When hexagonal SnMgLa [P6_3/mmc] is calculated with r2SCAN meta-GGA, the mean Bader basin volume (La) is 26.5 Å³, the mean Bader basin volume (Mg) is 9.5 Å³ and the mean Bader basin volume (Sn) is 47.5 Å³. When SrPt3In3 [Pmmn] is calculated with r2SCAN meta-GGA, the mean Bader basin volume (Sr) is 18.7 Å³, the mean Bader basin volume (Pt) is 25.4 Å³ and the mean Bader basin volume (In) is 19.0 Å³. We ran r2SCAN meta-GGA on Hf4InAsN2 [P-6m2] and found that its mean Bader basin volume (Hf) is 13.7 Å³, its mean Bader basin volume (In) is 26.9 Å³, its mean Bader basin volume (As) is 21.6 Å³ and its mean Bader basin volume (N) is 12.5 Å³. When orthorhombic CuIr2Ti3 [Cmmm] is calculated with r2SCAN meta-GGA, the mean Bader basin volume (Ti) is 9.4 Å³, the mean Bader basin volume (Ir) is 21.9 Å³ and the mean Bader basin volume (Cu) is 15.6 Å³. We ran r2SCAN meta-GGA on Y5MgIn4 [P4/mmm] and found that its mean Bader basin volume (Y) is 19.4 Å³, its mean Bader basin volume (Mg) is 26.5 Å³ and its mean Bader basin volume (In) is 35.6 Å³. When Fe4Pd15Bi [P4/mmm] is calculated with r2SCAN meta-GGA, the mean Bader basin volume (Fe) is 10.9 Å³, the mean Bader basin volume (Pd) is 15.8 Å³ and the mean Bader basin volume (Bi) is 18.2 Å³. When monoclinic Ga2In4Mg3 [C2/c] is calculated with r2SCAN meta-GGA, the mean Bader basin volume (Mg) is 8.3 Å³, the mean Bader basin volume (In) is 31.1 Å³ and the mean Bader basin volume (Ga) is 26.8 Å³. We ran r2SCAN meta-GGA on cubic SnBi12O20 [I23] and found that its mean Bader basin volume (Bi) is 19.9 Å³, its mean Bader basin volume (Sn) is 12.5 Å³ and its mean Bader basin volume (O) is 14.4 Å³.